First-principles data

reaction of Ni(tmeda)Cl2* with Al(C2H5)3* to form Ni(tmeda)Cl* and Al(C2H5)3Cl* on Al/Ni-terminated NiAl(110), tmeda: tetramethylethylenediamine by optB88-vdW//rev-vdW-DF2 (remark: this method puts whole depositions too far uphill) -> energy change of the surface reaction, each species adsorbed on its own -0.85 eV
clean tungsten (110) surface, reaction [O]* + Mo(CO)6 → [O]Mo(CO)5* + CO at a full inhibitor layer of CF3COOH (bound by CF3COOH → C2OF3* + O* + ½ H2; 3.4 per nm²), 1.48 nm² supercell by r2SCAN+rVV10 (remark: not checked against measurements) -> ΔE_rxn (separated reactants → adsorbed products) 0.05 eV, ΔE_rxn (separated reactants → separated products) 0.97 eV
stepped (000-1) surface of 4H-SiC (bilayer step height), all other surface sites capped by H, reaction SiH2Cl2(g) → SiHCl2* + H* (dissociative adsorption) at two neighbouring atoms of a step's edge (bare Si and bare Si), 2.62 nm² surface cell by r2SCAN+rVV10 (remark: not checked against measurements; a structure isn't fully relaxed; its electronic state is in doubt) -> energy of the product relative to the separated reactants -3.08 eV
elementary step N2* → 2N* on Ir(111) in the presence of 3.9 NH* per nm², surface cell area 1.03 nm² by r2SCAN+rVV10//rev-vdW-DF2 (remark: not checked against measurements; the layer rearranges into a lower form than its reference; the search may have missed a lower arrangement of the layer) -> energy change of the surface reaction, each species adsorbed on its own 0.38 eV
SiH3OC(CH3)(CHC(CH3)(O))(a) fragmentation to acac(a) + SiH3(a) on (011)-oriented PtSi with a terminating layer of Si (axes chosen so that b < a < c), acac: acetylacetonate by r2SCAN+rVV10//rev-vdW-DF2 (remark: not checked against measurements; a lower, chelated state may have been missed) -> energy change of the surface reaction, each species adsorbed on its own -0.25 eV
clean C54-TiSi2(001), reaction [C4H7O]* + Ru(tmm)(CO)3 → [C4H7O]Ru(tmm)(CO)2* + CO (Ru(tmm)(CO)3 = tricarbonyl(trimethylenemethane)ruthenium) at a full inhibitor layer of butanal (bound by butanal → C4H7O* + H*; 3.8 per nm²), less one molecule per cell,, 1.57 nm² supercell by rev-vdW-DF2//r2SCAN+rVV10 (remark: not checked against measurements; the slab has a lower form) -> ΔE_rxn (separated reactants → separated products) 1.40 eV
cyclo[CH2CH2CH2CHCHCH]* → chd* + H* on Ru(10-15), chd: 1,3-cyclohexadiene by RPBE//rev-vdW-DF2 (remark: not checked against measurements) -> energy change of the surface reaction, each species adsorbed on its own -0.31 eV
clean molybdenum (110) surface, reaction [C2H5S]* + Mo(CO)6 → [C2H5S]Mo(CO)5* + CO at a full inhibitor layer of ethanethiol (bound by EtSH → C2H5S* + ½ H2; 5.9 per nm²), less one molecule per cell,, 1.54 nm² supercell by rev-vdW-DF2//r2SCAN+rVV10 (remark: not checked against measurements; the separated products may be too high) -> ΔE_rxn (separated reactants → separated products) -0.17 eV
reaction TiI4* + Al* → TiI3* + AlI* on Al-terminated γ-TiAl(110) by RPBE//rev-vdW-DF2 (remark: this method puts whole depositions too far uphill; may include the slab's own magnetism; an adsorbed state has a lower form, perhaps behind a barrier) -> energy change of the surface reaction, each species adsorbed on its own -1.93 eV
the reaction Al(CH3CH(CH2)CH3)Cl* → Al(CH3CH(CH2)CH3)* + Cl* on Al-terminated RuAl(100) by optB88-vdW//rev-vdW-DF2 (remark: this method puts whole depositions too far uphill) -> energy change of the surface reaction, each species adsorbed on its own 0.51 eV
SiCl* → Cl* + Si* on Co(0001) by RPBE//rev-vdW-DF2 (remark: not checked against measurements) -> energy change of the surface reaction, each species adsorbed on its own 0.31 eV
reaction Mo(CH3C(CH2)(CH3)N)* → Mo* + CH3C(CH2)(CH3)N* on Si-terminated tetragonal MoSi2(112) by rev-vdW-DF2 (remark: this method puts whole depositions too far uphill; the surface itself rearranges) -> energy change of the surface reaction, each species adsorbed on its own -0.03 eV